Computed values

Compound & Functional & Remark & Activation barrier from the separately adsorbed reactants [eV] \\
\hline
the reaction CCH2CH2CO* + O* → CCHCH2CO* + OH* on Ru(0001) & rev-vdW-DF2 & this method missed its lab check & 1.57 \\